| Compound | Space group | Case | experiment | Method | Remark | Result |
|---|---|---|---|---|---|---|
| monoclinic NbTa7C2N2 | Pm | -3.6% biaxial strain in the (010) plane | - | r2SCAN | - | density of electronic states g(E) within roughly 0.4 eV on either side of the Fermi level 0.345 states/eV per atom; energy difference ΔE with respect to the unstrained lattice 64.43 meV atom⁻¹; average in-plane stress (σ_xx + σ_yy)/2 (tensile > 0) -22.32 GPa |
| HfNbS4 | - | sheet, +2% biaxial strain in its plane | - | CHGNet 0.3.0 (machine-learned potential) | - | energy difference ΔE with respect to the unstrained lattice 5.860 meV atom⁻¹; average in-plane stress (tensile positive) 1.188 N/m |
| rhombohedral AlTlPAs | R3m | - | - | r2SCAN | - | calculated density 5.573 g/cm3; average nearest-neighbor distance 2.484 Å; a-axis length 4.132 Å; unit cell dimension c 40.77 Å; average distance from the Tl site to its 4 nearest neighbors 2.608 Å |
| hexagonal V5TaN6 | P-6m2 | - | - | PET-OMat-S (machine-learned potential) | - | incompressibility 345 GPa |
| trigonal AlCaLiF6 | P-31m | - | - | PBEsol | - | ΔE relative to the P-31c configuration 325.6 meV atom⁻¹ |
| rhombohedral Ni3PtFe3 | R3m | +2.4% biaxial strain in the (0001) plane | - | EAM (force field) | - | volume per atom 12.1 Å^3/atom |
| trigonal GaScAu2S4 | P-3m1 | - | - | PBEsol | doubtful: it includes the strain energy of another functional's geometry | formation energy from the elements -0.80 eV atom⁻¹ |
| rhombohedral Al4C2Si | R3m | - | - | PBE | - | formation energy from the elements 0.18 eV atom⁻¹ |
| fcc Pd | - | - | bulk modulus 190 GPa (298 K) | PBEsol | - | incompressibility 206 GPa |
| orthorhombic ZrGe3O8 | C222 | on the lattice of ZrTi3O8 | - | HSE06 | - | computed band gap E_g 3.55 eV |
| tetragonal TiHfSr2O6 | I4/m | - | - | PBEsol | doubtful | electron effective mass 0.78 m0 |
| hexagonal AlTa8TiC6 | P-6m2 | -1% uniaxial strain along [11-20] | - | PBE | doubtful: the cells may differ in a second way, such as a distortion that only some of them made, so their differences needn't come from the stated change | density of electronic states g(E) within roughly 0.4 eV on either side of the Fermi level 0.443 states/eV per atom; DOS spin polarization near E_F 4.50 %; highest spin magnetic moment among all atomic sites 0.348 μ_B; energy difference ΔE with respect to the unstrained lattice 0.918 meV atom⁻¹ |
| monoclinic TaYCl8 | P2 | - | - | PW91 | doubtful: it includes the strain energy of another functional's geometry | formation energy from the elements -1.73 eV atom⁻¹ |
| vacancy-ordered double perovskite Rb2PdCl6 | Fm-3m | - | - | r2SCAN | - | electron effective mass 0.87 m0 |
| Cr5B3 | I4/mcm | -3.6% uniaxial strain along [001], other dimensions held | - | PBE | - | average nearest-neighbor distance 2.069 Å; shortest Cr–neighbor distance in the first coordination shell 2.125 Å; maximum distance from Cr to its first-shell neighbors 2.456 Å |
| rhombohedral TiScC2 | R-3m | - | - | PBEsol | - | volume per atom 11.0 Å^3/atom |